Simulation summary

BaAgAlF6 (P312)
functional: DFT (LDA)
electron effective mass: 0.60 m_e

GeSc2S2Te2 (Imm2, orthorhombic)
functional: DFT (r2SCAN)
lattice constant a: 5.491 Å
lattice constant b: 5.745 Å
lattice constant c: 11.17 Å
density: 4.540 g/cm³
mean distance to the nearest neighbour: 2.578 Å
shortest distance from Sc to its first shell of neighbours: 2.519 Å

Ca6Sc2O (Fm-3m)
functional: vdW-DF3-opt1
density of states within about 0.2 eV of the Fermi level: 1.890 states/eV per atom

LuSr2SbO6 (C2/m, monoclinic)
functional: DFT (r2SCAN)
electron effective mass: 0.39 m_e